Within harmonic transition-state theory on r2SCAN+rVV10//rev-vdW-DF2, the reaction WCl6* + B* → WCl5* + BCl* on W(110) (remark: the same calculation in rev-vdW-DF2 missed its lab check on barriers; only an estimate, as no saddle converged; further bonds break past the saddle) is found to have a common logarithm of the rate constant of the forward reaction in s⁻¹ per site, at 200 °C and unit coverages of 5.3, a common logarithm of the rate constant of the forward reaction in s⁻¹ per site, at 300 °C and unit coverages of 6.6, a common logarithm of the rate constant of the forward reaction in s⁻¹ per site, at 400 °C and unit coverages of 7.5 and a log10 of the reverse rate coefficient in s⁻¹ per surface site at 300 °C, for unit coverages of the reacting species of -22.8.